Simulation summary

HfIrPtAu in Pmmm / PBEsol / computed band gap: 0.00 eV
FeIrCu2 in P4mm / PBEsol (remark: not the ground state) / computed band gap: 0.00 eV